Task: estimate the r2SCAN+rVV10 result for ThP2S6 (P42/m).
Answer: magnetic moment 0.00 Bohr magnetons per atom

Q: What does r2SCAN+rVV10 with independent particles and HSE06's gap give for IrAgK2Br6 (P-3m1)?
A: The V_d is 18.5, the spread in the absorption edge across light polarizations is 0.04 eV, the high-frequency dielectric constant ε_∞ in the independent-particle approximation is 3.71, the theoretical maximum solar cell efficiency for a film 500 nm thick is 3.1 % and the absorption coefficient at 589 nm is 0.00 per μm.

Q: What does r²SCAN give for RuNiF6 (R-3)?
A: The calculated band gap is 0.61 eV.

Task: estimate the r2SCAN, Reuss's bound at 300 K result for Nb5Si3B (P63/mcm).
Answer: r2SCAN Reuss-averaged bulk modulus at room temperature 205.5 GPa